{"formula": "Nb", "xc": "DFT-r2SCAN", "wavelength (dip in reflectance) [nm]": 570, "reflectance (dip in reflectance) [%]": 54}